[r2SCAN meta-GGA] rhombohedral Mg₄SnSe₂Te₃ (space group R3m) (remark: without LO-TO splitting): highest Γ-point phonon frequency = 291 cm⁻¹